Computed values

the sublimation Ga2(C2H6NO)2(Et)4(s) → Ga2(C2H6NO)2(Et)4(g) (C2H6NO has SMILES NCC[O-]), molecular crystal, space group P21/c, 2 formula units per primitive cell, hypothetical packing copied from the Al analogue; r2SCAN+rVV10//rev-vdW-DF2 (remark: the same calculation in rev-vdW-DF2 missed its lab check on differences between like compounds; the molecule's bonding changes as it leaves the crystal); static sublimation energy without vibrational contributions 133.5 kJ/mol; molar sublimation enthalpy Δ_subH_m(298 K) 129.2 kJ/mol
solid Cr(C9H12O3)(CO)3 (C9H12O3 has SMILES COc1cc(OC)cc(OC)c1), molecular crystal, space group R3c, 2 formula units per primitive cell; PBE0-D4//rev-vdW-DF2 (remark: the same calculation in rev-vdW-DF2 missed its lab check on differences between like compounds); static sublimation energy without vibrational contributions 121.3 kJ/mol; molar sublimation enthalpy Δ_subH_m(298 K) 114.5 kJ/mol; D4 dispersion correction to the static sublimation energy 103.8 kJ/mol
sublimation Fe2(C9H20N3)2(hmds)2(s) → Fe2(C9H20N3)2(hmds)2(g) (C9H20N3 has SMILES CCN(CC)C(=[N-])N(CC)CC), molecular crystal, space group P-1, 2 formula units per primitive cell; PBE0-D4//rev-vdW-DF2 (remark: the same calculation in rev-vdW-DF2 missed its lab check on differences between like compounds; the crystal's bond lengths may be wrong, to judge by measurements); static sublimation energy without vibrational contributions 155.6 kJ/mol; enthalpy of sublimation at 298 K, estimated as the static sublimation energy minus 2RT 150.6 kJ/mol; D4 dispersion correction to the static sublimation energy 190.1 kJ/mol
sublimation Al2(CH2SiMe3)4(dmae)2(s) → Al2(CH2SiMe3)4(dmae)2(g) (CH2SiMe3 has SMILES C[Si](C)(C)[CH2-]), molecular crystal, space group C2/c, 2 formula units per primitive cell, hypothetical packing copied from the In analogue; r2SCAN+rVV10//rev-vdW-DF2 (remark: the same calculation in rev-vdW-DF2 missed its lab check on differences between like compounds); static sublimation energy without vibrational contributions 181.4 kJ/mol; enthalpy of sublimation at 298 K, estimated as the static sublimation energy minus 2RT 176.4 kJ/mol
solid Os(C9H12)(C6H10)(CO) (C9H12 has SMILES C1=CC2CC=CC(C1)C2, C6H10 has SMILES C=C(C)C(=C)C), molecular crystal, space group P-1, 2 formula units per primitive cell, hypothetical packing copied from the Ru analogue; PBE0-D4//rev-vdW-DF2 (remark: the same calculation in rev-vdW-DF2 missed its lab check on differences between like compounds); static sublimation energy without vibrational contributions 95.5 kJ/mol; molar sublimation enthalpy Δ_subH_m(298 K) 91.3 kJ/mol; D4 dispersion correction to the static sublimation energy 111.7 kJ/mol
solid Pd(C11H21N2)(allyl) (C11H21N2 has SMILES CC(=CC(C)=NC(C)C)[N-]C(C)C), molecular crystal, space group P21/c, 4 formula units per primitive cell; PBE0-D4//rev-vdW-DF2 (remark: the same calculation in rev-vdW-DF2 missed its lab check on differences between like compounds); static sublimation energy without vibrational contributions 103.4 kJ/mol; enthalpy of sublimation at 298 K, estimated as the static sublimation energy minus 2RT 98.4 kJ/mol; D4 dispersion correction to the static sublimation energy 116.2 kJ/mol
solid Ga(thd)3, molecular crystal, space group C2/c, 4 formula units per primitive cell, hypothetical packing copied from the Sc analogue, an ordered model of a disordered crystal; PBE0-D4//rev-vdW-DF2 (remark: the same calculation in rev-vdW-DF2 missed its lab check on differences between like compounds); static sublimation energy without vibrational contributions 125.1 kJ/mol; enthalpy of sublimation at 298 K, estimated as the static sublimation energy minus 2RT 120.1 kJ/mol; D4 dispersion correction to the static sublimation energy 161.1 kJ/mol
solid Ca(C5Me5)2(thf)2, molecular crystal, space group C2/c, 4 formula units per primitive cell, hypothetical packing copied from the Sr analogue; PBE0-D4//rev-vdW-DF2 (remark: the same calculation in rev-vdW-DF2 missed its lab check on differences between like compounds); static sublimation energy without vibrational contributions 141.4 kJ/mol; enthalpy of sublimation at 298 K, estimated as the static sublimation energy minus 2RT 136.5 kJ/mol; D4 dispersion correction to the static sublimation energy 150.9 kJ/mol